Compound & Symmetry & System & Functional & Remark & Minimum anti-site pair energy [eV] \\
\hline
SnSb4Se8 & F-43m & - & r²SCAN+rVV10 & - & 0.53 \\
Ag$_{4}$Ba$_{4}$Ge$_{2}$Te$_{9}$ & #55 & - & r²SCAN & another defect is cheaper & 1.89 \\
Pd$_{5}$GeBi & #123 & - & r²SCAN & - & 1.40 \\
GaFeMn & #123 & elements: metals & r²SCAN & - & 0.20 \\
ZrCuKS$_{3}$ & #63 & - & r²SCAN & - & 2.23 \\
Ba2In & Pnma & - & r²SCAN & - & 0.94 \\
Ni$_{2}$CaSi$_{2}$ & #139 & - & r²SCAN & - & 1.76 \\
CoFe$_{6}$Ge & #166 & elements: metals & r²SCAN & - & 0.00 \\
Na$_{3}$GeSe$_{3}$ & #14 & - & r²SCAN+rVV10 & - & 2.40 \\
Ag$_{2}$BaSiS$_{4}$ & #23 & - & r²SCAN+rVV10 & - & 1.46 \\
Cu$_{4}$Er$_{3}$Si$_{4}$ & #71 & - & r²SCAN & - & 1.48 \\
Mn10Sn3Si3 & P-62m & - & r²SCAN & - & -0.72 \\